Simulation summary

Crystal  Functional  Remark  Adsorption energy from the free atom (negative if bound) [eV]
lone Cu adatom on an Sn-doped Cu(111) surface (1/4 of top-layer sites substituted)  PBEsol  the same calculation in r2SCAN+rVV10 missed its lab check on metal adatoms; the added element's arrangement is assumed  -3.101
Cu/Au(2 ML)/Ru(0001) (single adatom, pseudomorphic film)  RPBE  the same calculation in r2SCAN+rVV10 missed its lab check on metal adatoms; the added element's arrangement is assumed  -2.348
lone W adatom on an Zn-doped W(110) surface (1/4 of top-layer sites substituted)  PBEsol  the same calculation in r2SCAN+rVV10 missed its lab check on metal adatoms; the added element's arrangement is assumed  -7.623
one adsorbed molybdenum atom on the (110) surface of Mo  RPBE  the same calculation in r2SCAN+rVV10 missed its lab check on metal adatoms  -4.673
isolated Cu adatom on Ta(110) whose top layer contains Sn at a fraction of 1/4  PBEsol  the same calculation in r2SCAN+rVV10 missed its lab check on metal adatoms; the added element's arrangement is assumed  -3.698
single W atom adsorbed on Ir(100)  r2SCAN+rVV10  this method missed its lab check on metal adatoms  -7.961
single Ru adatom on fcc Co(111)  r2SCAN+rVV10  this method missed its lab check on metal adatoms  -5.162